ZrMgSe3 (P21/m) was studied in r2SCAN+rVV10, where its density equals 4.91 g/cm³.

ZnFeInO4 (Cm) was studied in r2SCAN+U, where its density equals 5.99 g/cm³ and its formation energy with respect to competing phases equals 1 meV/atom.

Within r²SCAN, Ni7Co (Fm-3m) is found to have a density of 9.23 g/cm³, a formation energy with respect to competing phases of 11 meV/atom, a cohesion energy of 4.66 eV per atom and a density of states at the Fermi level of 1.00 per eV per atom.

WSb2F (P-1) was studied in r2SCAN+rVV10, where its density equals 8.19 g/cm³, its formation energy with respect to competing phases equals 102 meV/atom, its cohesion energy equals 4.46 eV per atom and its density of states at the Fermi level equals 0.18 per eV per atom.